Crystal, Theory, Remark, Electron barrier [eV], Hole barrier [eV]
AlGaSb2 (001)/TiTe interface, r²SCAN with HSE06 band edges, this method failed its lab check, 0.93, -0.08
6H-SiC (000-1)/LuSi interface, r²SCAN with HSE06 band edges, this method failed its lab check, 1.84, 1.07
4H-SiC (0001)/TiCo2 interface, r²SCAN with HSE06 band edges, this method failed its lab check, 1.16, 1.98
Pt3Ga on 6H-SiC(0001), r²SCAN with HSE06 band edges, this method failed its lab check, 1.74, 1.17
P63mc MoN(10-10) on Pm-3m SrTiO3(100), r²SCAN+rVV10 with HSE06 band edges, this method failed a lab check: a barrier's change between two metals on one substrate, 0.63, 2.71
P63/mmc C(0001) on Ibam SiS2(100), r²SCAN+rVV10 with HSE06 band edges, this method failed a lab check: a barrier's change between two metals on one substrate, 1.20, 2.68
"Si (001)/PtSi interface, with interfacial Cl", r²SCAN with HSE06 band edges, this method failed its lab check, 0.81, 0.31
GaN (10-10)/Au3Zn interface, r²SCAN with HSE06 band edges, this method failed its lab check, 1.27, 1.88